{"compound": "tetragonal TaPd7", "space_group": "I4/mmm", "system": "(110) biaxial strain, ε_∥ = +3%, ε_⊥ = 0", "method": "SevenNet-0 (machine-learned potential)", "strain-induced change in total energy [meV per atom]": 27.23, "mean biaxial stress (tension positive) [GPa]": 8.499}
{"compound": "AgPtCu2", "space_group": "P2/c", "system": "+2% biaxial strain in the (001) plane", "method": "PET-MAD-S 1.6 (machine-learned potential)", "strain-induced change in total energy [meV per atom]": 8.610, "mean biaxial stress (tension positive) [GPa]": 4.621}
{"compound": "monoclinic SnCdSSe", "space_group": "P2/m", "system": "(001) in-plane biaxial strain of -0.8%", "method": "PET-OMAD-S (machine-learned potential)", "strain-induced change in total energy [meV per atom]": 0.756, "mean biaxial stress (tension positive) [GPa]": -0.660}
{"compound": "BaMg2Si2O7", "space_group": "C2/c", "system": "+3% biaxial strain in the (001) plane", "method": "rigid-ion Morse (force field)", "strain-induced change in total energy [meV per atom]": 6.229, "mean biaxial stress (tension positive) [GPa]": 2.284}
{"compound": "trigonal Ni2In3", "space_group": "P-3m1", "system": "+2.4% [0001] uniaxial strain, lateral dimensions fixed", "method": "SG4", "remark": "doubtful", "strain-induced change in total energy [meV per atom]": 6.110}
{"compound": "tetragonal V2Pd3", "space_group": "I4/mmm", "system": "uniaxially strained by +1.5% along [110]", "method": "PET-MAD-S 1.6 (machine-learned potential)", "strain-induced change in total energy [meV per atom]": 1.509, "σ_uniaxial (tensile > 0) [GPa]": 2.296}
{"compound": "tetragonal SrCa4Ag5", "space_group": "P4/mmm", "system": "(001) biaxial strain, ε_∥ = +1%, ε_⊥ = 0", "method": "r²SCAN", "strain-induced change in total energy [meV per atom]": 1.524, "mean biaxial stress (tension positive) [GPa]": 0.887}
{"compound": "trigonal PoBiBr", "space_group": "P3m1", "system": "+3% [11-20] uniaxial strain, lateral dimensions fixed", "method": "optB88-vdW", "strain-induced change in total energy [meV per atom]": 5.210, "σ_uniaxial (tensile > 0) [GPa]": 1.461}
{"compound": "monoclinic RbSc5Te4Se4", "space_group": "Cm", "system": "(001) biaxial strain, ε_∥ = +3.6%, ε_⊥ = 0", "method": "CHGNet 0.3.0+D3(BJ) (machine-learned potential)", "strain-induced change in total energy [meV per atom]": 12.65, "mean biaxial stress (tension positive) [GPa]": 1.890}
{"compound": "OsO2F4", "space_group": "P61", "system": "+1.5% biaxial strain in the (0001) plane, other dimensions held", "method": "r2SCAN+D3(BJ)", "strain-induced change in total energy [meV per atom]": 0.659, "mean biaxial stress (tension positive) [GPa]": 0.493}
{"compound": "orthorhombic Cs2KRbMg2Cd2Sb4", "space_group": "Fmm2", "system": "uniaxially strained by +1.2% along [100]", "method": "PET-OMAD-S (machine-learned potential)", "strain-induced change in total energy [meV per atom]": 0.559, "σ_uniaxial (tensile > 0) [GPa]": 0.439}
{"compound": "trigonal Co4Pd3Ni3", "space_group": "P3m1", "system": "+2% [11-20] uniaxial strain, lateral dimensions fixed", "method": "EAM (force field)", "strain-induced change in total energy [meV per atom]": 3.562, "σ_uniaxial (tensile > 0) [GPa]": 4.449}